Q: What does PBE+D3(BJ) give for Hf3S3TeSe2 (C2/m)?
A: The atomic volume is 23.7 Å3/atom.

Q: What does DFT-PBE give for the Sr-Sn compound SrSn3 (Pm-3m)?
A: The atomic volume is 29.0 Å3/atom.

Task: estimate the DFT (LDA) result for the (10-10) surface of AgLiCl2 (R-3m) (7.5 Å film).
Answer: E_vac − E_CBM 4.46 eV

Q: What does DFT-HSE06 give for a nanosheet of GaAlO3 (gallium aluminum oxide) (remark: doubtful)?
A: The E_vac − E_CBM is 6.63 eV.

Q: What does DFT-PBEsol give for Ba2S3 (barium sulfide) (I41md)?
A: The calculated maximum bandgap in the neighbourhood of the Fermi energy is 1.455 eV and the calculated electronic gap between occupied and empty levels is 1.455 eV.

Q: What does DFT-PBE give for a (11-20)-oriented surface of ordered MgS0.5Se0.5 (P3m1) (10.4 Å thick film)?
A: The calculated direct gap Eg,dir is 3.021 eV.

Task: estimate the DFT-PBEsol result for a neutral N interstitial in rock-salt TaC (Fm-3m) (32-atom cell).
Answer: density of states within about 0.4 eV of the Fermi energy 0.290 states/eV per atom

Q: What does DFT (LDA) give for LaYTa2O8 (lanthanum yttrium tantalum oxide) (P2) (remark: doubtful: it includes the strain energy of another functional's geometry)?
A: The formation energy referenced to the P2/c phases of YTaO4 and LaTaO4 is 12.82 meV/atom.

Q: What does DFT-PBE give for the neutral lithium vacancy (V_Li) in Li-Mg-Pt-Ni compound Li2Mg4PtNi (R-3m) (32-atom simulation cell)?
A: The density of states within about 0.4 eV of the Fermi energy is 0.417 states/eV per atom.

Task: estimate the DFT-PBEsol result for ordered Co2Hf0.5Zr0.5SiGe (Amm2).
Answer: formation energy per atom -0.68 eV per atom

Task: estimate the DFT-PBEsol result for a tin atom occupying a germanium lattice site (Sn_Ge) (site 2 of 3) in ordered WGe0.75Si1.25 (Amm2) (1 out of 6).
Answer: density of states within about 0.4 eV of the Fermi energy 0.197 states/eV per atom

Task: estimate the HSE03 result for an antimony atom occupying a germanium lattice site (Sb_Ge) in a sheet of GeS (germanium monosulfide) (doped with 12.5% antimony) (remark: doubtful).
Answer: work function Φ 3.28 eV